Simulation summary

According to DFT (r2SCAN), tetragonal La<sub>2</sub>ZnN<sub>2</sub> (I4/mmm, no. 139) has an elastic constant (C11) of 177 GPa, an elastic constant (C12) of 81.2 GPa, an elastic constant (C13) of 65.3 GPa, an elastic constant (C33) of 177 GPa, an elastic constant (C44) of 67.9 GPa and an elastic constant (C66) of 77.8 GPa.

According to r²SCAN+U, orthorhombic Na<sub>2</sub>CoGeO<sub>4</sub> (Pmn2<sub>1</sub>, no. 31) has an elastic constant (C44) of 33.3 GPa, an elastic constant (C55) of 20.6 GPa and an elastic constant (C66) of 1.5 GPa.

At the DFT (r2SCAN) level, monoclinic Ca<sub>2</sub>ZnP<sub>2</sub> (P2<sub>1</sub>/c, no. 14) shows an elastic constant (C44) of 36.5 GPa, an elastic constant (C55) of 24.0 GPa, an elastic constant (C66) of 42.7 GPa, an elastic constant (C15) of 5.2 GPa, an elastic constant (C25) of 3.1 GPa and an elastic constant (C35) of -2.0 GPa.

According to DFT (r2SCAN), Rh2GaAl8 (C2/m) has an elastic constant (C46) of -4.5 GPa.

At the DFT (r2SCAN) level, triclinic Lu<sub>4</sub>Zr<sub>3</sub>O<sub>12</sub> (P-1, no. 2) shows an elastic constant (C24) of 2.9 GPa, an elastic constant (C25) of -9.6 GPa, an elastic constant (C26) of 8.6 GPa, an elastic constant (C34) of 23.2 GPa, an elastic constant (C35) of -2.5 GPa and an elastic constant (C36) of -12.3 GPa.

At the r²SCAN+rVV10 level, monoclinic Y<sub>5</sub>AsTe<sub>5</sub> (C2/m, no. 12) shows an elastic constant (C44) of 23.2 GPa, an elastic constant (C55) of 47.2 GPa, an elastic constant (C66) of 23.4 GPa, an elastic constant (C15) of -18.5 GPa, an elastic constant (C25) of 1.1 GPa and an elastic constant (C35) of 15.4 GPa.

According to DFT (r2SCAN), NaBe2AsH2 (P21/m) has an elastic constant (C44) of 5.6 GPa, an elastic constant (C55) of 17.5 GPa, an elastic constant (C66) of 3.6 GPa, an elastic constant (C15) of 5.6 GPa, an elastic constant (C25) of 1.5 GPa and an elastic constant (C35) of -7.9 GPa.

According to r²SCAN+U, tetragonal CuMnFeO<sub>4</sub> (P4<sub>1</sub>22, no. 91) has an elastic constant (C11) of 263 GPa, an elastic constant (C12) of 110 GPa, an elastic constant (C13) of 137 GPa, an elastic constant (C33) of 228 GPa, an elastic constant (C44) of 77.1 GPa and an elastic constant (C66) of 49.1 GPa.

According to DFT (r2SCAN), tetragonal LaPd<sub>2</sub>Ge<sub>2</sub> (I4/mmm, no. 139) has an elastic constant (C11) of 176 GPa, an elastic constant (C12) of 64.7 GPa, an elastic constant (C13) of 94.3 GPa, an elastic constant (C33) of 166 GPa, an elastic constant (C44) of 49.9 GPa and an elastic constant (C66) of 31.6 GPa.

According to DFT (r2SCAN), monoclinic terbium niobate (C2/c, no. 15) has an elastic constant (C46) of 0.3 GPa.

According to r²SCAN+rVV10, triclinic SeF (P1, no. 1) has an elastic constant (C24) of 3.3 GPa, an elastic constant (C25) of -1.6 GPa, an elastic constant (C26) of -2.6 GPa, an elastic constant (C34) of 0.0 GPa, an elastic constant (C35) of 0.8 GPa and an elastic constant (C36) of 1.5 GPa.

At the r²SCAN+U level, NiTiO3 (P1) shows an elastic constant (C45) of -5.5 GPa, an elastic constant (C46) of -1.0 GPa and an elastic constant (C56) of 1.5 GPa.